According to r2SCAN, KSb(SO4)2 (P21/c) has a distance to the next valence band of 0.00 eV.
At the r2SCAN+rVV10 level, Ca5Po4Se (Immm) shows a distance to the next valence band of 0.10 eV.
According to r2SCAN, Ag2Zn2TeO6 (C2/m, #12) has a distance to the next valence band of 0.78 eV.
According to r2SCAN, Ba3CaO4 (Amm2) has a distance to the next valence band of 0.02 eV.
According to r2SCAN, InAlO3 (P6_3/mmc, #194) has a distance to the next valence band of 0.12 eV.
At the r2SCAN+rVV10 level, LiIn3As2Se2 (P-4m2, #115) shows a distance to the next valence band of 0.00 eV.
At the r2SCAN level, Y5As2O10Cl (C2/m, #12) shows a distance to the next valence band of 0.44 eV.
According to r2SCAN, FrPdIO6 (P312, #149) has a distance to the next valence band of 0.22 eV.
At the r2SCAN+rVV10 level, FrLi2As (Pmmn) shows a distance to the next valence band of 0.12 eV.
At the r2SCAN+rVV10 level, BaB2S4 (R-3c, #167) shows a distance to the next valence band of 0.00 eV.
According to r2SCAN, RbLiMoO4 (rubidium lithium molybdate) (Cc, #9) has a distance to the next valence band of 0.00 eV.
At the r2SCAN level, Pb3Al2F12 (P21/c) shows a distance to the next valence band of 0.00 eV.